First-principles data

HSE06 predicts that P_S in Bi₂AsS₂ in C2/m (Wyckoff position 4i (0.47, 0, 0.76)) has a (1-/0) thermodynamic transition level above the valence band edge of 0.00 eV and a (1-/0) thermodynamic transition level below the conduction band edge of 0.68 eV.

HSE06 predicts that V_Cd–V_Cd in zinc-blende CdTe in F4̄3m (remark: v_Cd–v_Cd can rearrange into a lower defect) has a net spin magnetic moment ms at defect charge -2 of 0 Bohr magnetons and a net spin magnetic moment ms at defect charge -3 of 1 Bohr magnetons.

r2SCAN predicts that Be_Ga–N_O in beta-Ga₂O₃ in C2/m (remark: Be_Ga–N_O(+6) has rearranged away from the named sites; the host may rearrange around Be_Ga–N_O(+6); Be_Ga–N_O(+6) may not be converged; Be_Ga–N_O(+4) has rearranged away from the named sites; Be_Ga–N_O(+4) may not be converged; the host may rearrange around Be_Ga–N_O(+4)) has a (4+/6+) thermodynamic transition level above the valence band edge of -0.44 eV.

r²SCAN with HSE06 band edges predicts that Hᵢ in DyNiBi in F4̄3m (optimal growth conditions for forming the defect) (remark: further charges may be stable) has a charge-state +1 formation energy (EF at the VB maximum) of 1.21 eV and a charge-state -1 formation energy (EF at the VB maximum) of 1.74 eV.

r²SCAN+U predicts that Fe7(PO4)6 in P-1 has a total magnetic moment per atom of 0.00 μB per atom.

r2SCAN predicts that Ag2CrO2(PO4) in C2/m has a calculated band gap Eg of 0.71 eV.

r²SCAN with HSE06 band edges gives Sn on In's site in corundum-type In2O3 in R-3c a (0/1+) thermodynamic transition level above the valence band edge of 2.72 eV and a (0/1+) thermodynamic transition level below the conduction band edge of 0.02 eV.

r²SCAN with HSE06 band edges predicts that Ga on N's site in ScGa7N8 in Cm (site 2a at 0.69 0 0.0) (remark: further charges may be stable) has a (2-/1-) thermodynamic transition level above the valence band edge of 3.15 eV and a (2-/1-) thermodynamic transition level below the conduction band edge of 0.23 eV.

r²SCAN with HSE06 band edges gives Si_B in Ba₃(BO₃)P in P6₃/mmc a (1-/0) thermodynamic transition level above the valence band edge of 1.10 eV and a (1-/0) thermodynamic transition level below the conduction band edge of 1.17 eV.

r²SCAN+rVV10 with HSE06 band edges predicts that V_I in PbIBr in Pnma (optimal growth conditions for forming the defect) (remark: further charges may be stable) has a charge-state +1 formation energy (EF at the VB maximum) of -1.17 eV, a charge-state 0 formation energy (EF at the VB maximum) of 1.23 eV and a charge-state -1 formation energy (EF at the VB maximum) of 3.74 eV.

HSE06 predicts that Se_P–V_In in zinc-blende InP in F4̄3m (remark: Se_P–v_In can rearrange into a lower defect) has a (1-/0) thermodynamic transition level above the valence band edge of 0.43 eV, a (1-/0) thermodynamic transition level below the conduction band edge of 0.92 eV, a (2-/1-) thermodynamic transition level above the valence band edge of 0.70 eV and a (2-/1-) thermodynamic transition level below the conduction band edge of 0.65 eV.

r2SCAN gives the Ti₃Sn(100) surface in Pm3̄m (TiSn-terminated, with 2 Ti beneath) a WF of 4.00 eV.

r²SCAN+U predicts that the CuMoF₆(011) surface in P1̄ (terminated by a half-occupied layer of Cu, with F beneath) has a vertical relaxation of surface copper (negative towards the centre of the slab) of -1.22 Å.

r²SCAN with HSE06 band edges predicts that Hᵢ in Sr₄Cu₂O₇ in P2₁/c has a number of unpaired electrons (q = +1) of 0.00 and a number of unpaired electrons (q = 0) of 1.

r²SCAN+rVV10 predicts that the BiOS(103) surface in I4/mmm (O-terminated, with S beneath, from the bulk band edges) has a conduction band minimum below the vacuum level of 4.56 eV.

r²SCAN with HSE06 band edges predicts that V_Ga in Ga(IO₃)₃ in P6₃ (remark: further charges may be stable) has a (0/1+) thermodynamic transition level above the valence band edge of 2.11 eV, a (0/1+) thermodynamic transition level below the conduction band edge of 2.80 eV, a (3-/0) thermodynamic transition level above the valence band edge of 2.56 eV and a (3-/0) thermodynamic transition level below the conduction band edge of 2.35 eV.